At the HSE level, neutral interstitial hafnium in HfAsI (P3m1, trigonal) (-1% biaxial strain in the (0001) plane of the ordered structure, 27-atom supercell) (remark: doubtful) shows a total spin magnetic moment of the cell of 2 μB.

At the GGA-PBEsol level, a neutral zinc vacancy in CuZn2InSe4 (I-42m, tetragonal) (supercell of 32 atoms) shows an average displacement of first-nearest-neighbor atoms away from the defect site of -0.159 Å and a maximum host-atom displacement of 0.167 Å.

At the GGA-PBEsol level, substitutional platinum in Pd (Fm-3m, cubic) (substituted fraction x = 1/27) shows a lattice parameter a of 3.879 Å, an average of the 12 shortest interatomic distances from the doping site of 2.743 Å and a relative change in volume per atom of 0.090 %.

At the EAM (force field) level, TiWMoNi (F-43m, cubic) shows a longitudinal acoustic velocity (polycrystalline average) of 5.254 km s⁻¹, an aggregate shear-wave velocity VS of 2.672 km s⁻¹ and an elastic Debye temperature θD of 359.2 K.

According to GGA-PBEsol, neutral arsenic on the gallium site (site 4 of 5) in Ga5AlAs6 (P3m1, trigonal) (supercell of 36 atoms) has an average displacement of first-nearest-neighbor atoms away from the defect site of 0.118 Å and a maximum host-atom displacement of 0.135 Å.

According to HSE06@PBE, a (10-10) film of InAs (about 8 Å thick, with P for the outermost As) has an ionisation energy of 5.64 eV.

At the revPBE+D3(BJ) level, the (10-11) surface of GaAlO3 (R-3) (16.1 Å film) shows an E_vac − E_CBM of 4.03 eV.

At the optB88-vdW level, TiSiC2 (11-20) (P63mc, hexagonal) (film thickness 4.8 Å) (remark: doubtful: it includes the strain energy of another functional's geometry) shows a surface energy σ of 2.21 J m-2.

According to DFT-LDA, a gallium atom occupying a germanium lattice site in rhombohedral GeTe (substituted fraction x = 1/16) (remark: doubtful: it includes the strain energy of another functional's geometry) has a substitution energy of -0.03 eV.

At the DFT-LDA level, a 2D sheet of 1T-HfSe2 (5 monolayers) shows an E_vac − E_CBM of 5.42 eV.

At the GGA-PBE level, a neutral interstitial hydrogen atom in Al2Cu (P-3m1, trigonal) (27-atom supercell under +2% (0001) biaxial strain ({111} of the parent cubic lattice)) shows a DOS near EF (about ±0.4 eV) of 0.274 states/eV per atom.

According to HSEsol, a sulfur atom occupying a tellurium lattice site (next to 6 Ge) in Sc2Ge2Te5 (P-3m1, trigonal) (substituted fraction x = 1/20) has a calculated maximum bandgap in the neighbourhood of the Fermi energy of 1.135 eV and a calculated energy gap between occupied and unoccupied states of 1.135 eV.